{"formula": "splitting of chemisorbed HBr into bromine and hydrogen adatoms on Mo(110) pre-covered by bromine at 3.6 atoms/nm²", "case": "1.12 nm² surface supercell", "xc": "harmonic transition-state theory on rev-vdW-DF2", "remark": "this method missed its lab check on clean surfaces' barriers; any barrier to entering the layer is left out; the saddle is mainly another motion than the bond's breaking", "log10(reaction probability per collision from the gas) at 300 °C, site blocking by the layer ignored": 0.0}